Computed values

1. Zn2ZrTiSn2O10 (space group Cm): r2SCAN energy of mixing from Zn2ZrTi3O10 and Zn2ZrSn3O10 in the Cm structure 17.31 meV/atom
2. Zn2ZrTi2SnO10 (space group Cm, #8): HSE06 energy of mixing from Zn2ZrTi3O10 and Zn2ZrSn3O10 in the Cm structure 19.96 meV/atom